Calculated properties

Within r2SCAN, Sr2IrCd in Cm (+1.5% biaxial strain in the (001) plane) is found to have a density of electronic states g(E) within roughly 0.2 eV on either side of the Fermi level of 0.686 states/eV per atom, a Fermi velocity averaged over the Fermi surface of 4.201 10⁵ m/s, a ΔE vs. the undeformed cell of 5.238 meV per atom and a ⟨σ_∥⟩ (tension positive) of 1.516 GPa.
Within vdW-DF3-opt2, TaH in Cccm is found to have a density of electronic states g(E) within roughly 0.2 eV on either side of the Fermi level of 0.238 states/eV per atom and a Fermi velocity averaged over the Fermi surface of 6.613 10⁵ m/s.
Within SCAN, Ni₂RhMgC in P4/mmm (keeping the MgCoNi₂C lattice) is found to have a density of electronic states g(E) within roughly 0.2 eV on either side of the Fermi level of 0.365 states/eV per atom and a highest spin moment of any atom of 0.000 Bohr magnetons.
Within PBEsol+SOC, ZnPd₇ in Fm3̄m is found to have a density of electronic states g(E) within roughly 0.2 eV on either side of the Fermi level of 1.529 states/eV per atom.
Within HSE06, AlCaF₆ in Fm3̄m (under uniaxial strain of +1.5% in the [111] direction, other dimensions fixed) is found to have a density of electronic states g(E) within roughly 0.2 eV on either side of the Fermi level of 1.246 states/eV per atom, a ΔE vs. the undeformed cell of 0.889 meV per atom and an axial stress under uniaxial loading (tensile positive) of 1.018 GPa.
AlGa₂Mn₃ in Cmmm (sheared by +1.5% between the [010] and [001] axes) was studied in r2SCAN, where its density of electronic states g(E) within roughly 0.2 eV on either side of the Fermi level equals 0.454 states/eV per atom, its spin polarisation in the vicinity of the Fermi level equals -32.99 %, its highest spin moment of any atom equals 3.005 Bohr magnetons, its ΔE vs. the undeformed cell equals 0.892 meV per atom and its shear stress equals 1.444 GPa.
PbCdAg₂Te₄ in I4̄2m was studied in optB88-vdW, where its density of electronic states g(E) within roughly 0.2 eV on either side of the Fermi level equals 0.278 states/eV per atom.
1T-TaSe₂ (under uniaxial strain of -2% in the [11̄00] direction) was studied in r²SCAN+D3(BJ), where its density of electronic states g(E) within roughly 0.2 eV on either side of the Fermi level equals 0.490 states/eV per atom, its Fermi velocity averaged over the Fermi surface equals 5.489 10⁵ m/s, its ΔE vs. the undeformed cell equals 3.935 meV per atom and its axial stress under uniaxial loading (tensile positive) equals -2.915 GPa.
Within r2SCAN, YPdIn in P-62m is found to have a density of electronic states g(E) within roughly 0.2 eV on either side of the Fermi level of 0.636 states/eV per atom.
Within PBEsol, ScZrY₂P₂ in Immm (-1.6% biaxial strain parallel to (001)) is found to have a density of electronic states g(E) within roughly 0.2 eV on either side of the Fermi level of 1.018 states/eV per atom, a ΔE vs. the undeformed cell of 6.561 meV per atom and a ⟨σ_∥⟩ (tension positive) of -3.436 GPa.
CaMgIn in P4/nmm (at 2 GPa) was studied in rMS-RPBEl (remark: doubtful), where its density of electronic states g(E) within roughly 0.2 eV on either side of the Fermi level equals 0.423 states/eV per atom.
Within HSE06, V2B3 in Cmcm (+3% uniaxial strain along [100]) is found to have a density of electronic states g(E) within roughly 0.2 eV on either side of the Fermi level of 0.308 states/eV per atom, a ΔE vs. the undeformed cell of 11.30 meV per atom and an axial stress under uniaxial loading (tensile positive) of 14.57 GPa.
PdNiPt₈ in P4/m (-1.6% biaxial strain parallel to (001)) was studied in PBEsol, where its density of electronic states g(E) within roughly 0.2 eV on either side of the Fermi level equals 1.674 states/eV per atom, its spin polarisation in the vicinity of the Fermi level equals -13.72 %, its highest spin moment of any atom equals 0.595 Bohr magnetons, its ΔE vs. the undeformed cell equals 6.669 meV per atom and its ⟨σ_∥⟩ (tension positive) equals -4.851 GPa.
Within PBEsol+SOC, CrMo₂VO₆ in R3 is found to have a density of electronic states g(E) within roughly 0.2 eV on either side of the Fermi level of 0.467 states/eV per atom.
GaFe₅ in Cmmm (-0.8% biaxial strain parallel to (001)) was studied in r²SCAN+rVV10, where its density of electronic states g(E) within roughly 0.2 eV on either side of the Fermi level equals 0.526 states/eV per atom, its spin polarisation in the vicinity of the Fermi level equals -33.56 % and its highest spin moment of any atom equals 2.810 Bohr magnetons.
HgSnSeTe in P6̄m2 was studied in optB88-vdW, where its density of electronic states g(E) within roughly 0.2 eV on either side of the Fermi level equals 0.153 states/eV per atom.
Within PBEsol, InCuAgSc in F4̄3m (-1% biaxial strain parallel to (001)) is found to have a density of electronic states g(E) within roughly 0.2 eV on either side of the Fermi level of 0.378 states/eV per atom, a Fermi velocity averaged over the Fermi surface of 5.943 10⁵ m/s, a ΔE vs. the undeformed cell of 0.981 meV per atom and a ⟨σ_∥⟩ (tension positive) of -0.815 GPa.
1T-TiTe₂ was studied in r²SCAN+D3(BJ)-ATM, where its density of electronic states g(E) within roughly 0.2 eV on either side of the Fermi level equals 0.429 states/eV per atom and its Fermi velocity averaged over the Fermi surface equals 3.908 10⁵ m/s.
Within r2SCAN, Zr₄N₃ in R3̄m (keeping the Ti₄N₃ lattice) is found to have a density of electronic states g(E) within roughly 0.2 eV on either side of the Fermi level of 0.448 states/eV per atom.
Within optB88-vdW, In₄NPAs₂ in R3m is found to have a density of electronic states g(E) within roughly 0.2 eV on either side of the Fermi level of 0.098 states/eV per atom.
Within HSE06, RhPtW in P4/nmm (keeping the WPtCu lattice) is found to have a density of electronic states g(E) within roughly 0.2 eV on either side of the Fermi level of 0.696 states/eV per atom.
Within LDA, MoTiV₂Si₄ in Pm is found to have a density of electronic states g(E) within roughly 0.2 eV on either side of the Fermi level of 0.859 states/eV per atom.
PbSnGa₂Se₂ in Cm (keeping the Ga₂SnGeSe₂ lattice) was studied in rVV10, where its density of electronic states g(E) within roughly 0.2 eV on either side of the Fermi level equals 0.370 states/eV per atom.
Within r²SCAN+SOC, Al₄Ni in R3̄m is found to have a density of electronic states g(E) within roughly 0.2 eV on either side of the Fermi level of 0.391 states/eV per atom.
Within r²SCAN+rVV10, ZnNbI₄ in C2/m is found to have a density of electronic states g(E) within roughly 0.2 eV on either side of the Fermi level of 0.736 states/eV per atom.
diamond cubic Sn (under uniaxial strain of +1.6% in the [001] direction) was studied in HSE06, where its density of electronic states g(E) within roughly 0.2 eV on either side of the Fermi level equals 0.009 states/eV per atom.
Within HSE12s, W₄TiSc in F4̄3m is found to have a density of electronic states g(E) within roughly 0.2 eV on either side of the Fermi level of 0.670 states/eV per atom.
Ag₇P in Fm3̄m was studied in PBEsol (remark: doubtful), where its density of electronic states g(E) within roughly 0.2 eV on either side of the Fermi level equals 0.282 states/eV per atom.
Within LDA (VWN), In₂Ni in Fm3̄m (+2% biaxial strain parallel to (001)) is found to have a density of electronic states g(E) within roughly 0.2 eV on either side of the Fermi level of 0.459 states/eV per atom and a Fermi velocity averaged over the Fermi surface of 9.376 10⁵ m/s.
Within HSEsol, Pt₆Y₂B in Fm3̄m is found to have a density of electronic states g(E) within roughly 0.2 eV on either side of the Fermi level of 0.604 states/eV per atom.
Ti4Ru in I4/m was studied in LDA, where its density of electronic states g(E) within roughly 0.2 eV on either side of the Fermi level equals 1.372 states/eV per atom.
Within HSE03+SOC, ZnCuMn₃Hf in R3m is found to have a density of electronic states g(E) within roughly 0.2 eV on either side of the Fermi level of 0.683 states/eV per atom.